Computed values

When interstitial Cl in zinc-blende BP [F-43m] (charge +1, no free-carrier scattering, 1e20 defects/cm³) is calculated with r2SCAN + T-matrix and Boltzmann transport (remark: this method missed its lab check on dopants that give free carriers), the lattice thermal conductivity reduction at room temperature is 60 % and the Δ(1/κ) at room temperature is 3.1 m K/kW.